Computed values

## Al$_{5}$AsBi$_{3}$InP$_{2}$ (space group P1, triclinic)
r2SCAN results
remark: doubtful: it includes the strain energy of another functional's geometry
energy of mixing ΔE$_{mix}$ (reference states: InAl$_{5}$P$_{2}$Bi$_{4}$ and InAl$_{5}$P$_{2}$As$_{4}$, both in space group Cm): 8.760 meV atom⁻¹